First-principles data

We ran r2SCAN+U (on a learned potential's structures, which DFT didn't relax again where its forces were small, with any size correction from that potential's own relaxations) on alpha-BiFeO₃ (ion: Cu, by: interstitial, directions: 1) (remark: here with no correction for the supercell's size) and found that its diffusion barrier of interstitial copper along the most favourable path is 0.835 eV.

We ran r2SCAN on Y₄Ti₃SnO₁₄ (space group R-3m) and found that its shear modulus G is 108 GPa and its modulus of elasticity in tension is 274 GPa.

We ran an estimate of Ce³⁺'s light (r2SCAN+U ΔSCF and a learned potential's force constants, scaled to measurement) on Ba₂Y(BO₃)₂Cl (space group P2₁/m) and found that its estimated photon energy of 5d → 4f emission from trivalent cerium is 3.08 eV.

We ran r2SCAN+U on ZnSc11W12O48 (space group P1) (remark: the magnetic order is undecided) and found that its largest local moment is 0.45 Bohr magnetons, its volume magnetization μ0M is 0.01 T and its ferromagnetic stabilization energy relative to the lowest competing magnetic order is -1 meV per magnetic atom.